Calculated properties

formula, space group, functional, average nearest-neighbor distance around Ag (CN = 14) [angstrom]
Ta6Ag3Au, Amm2, DFT-r2SCAN, 3.028
Ta6AgAu3, Amm2, DFT-r2SCAN, 3.026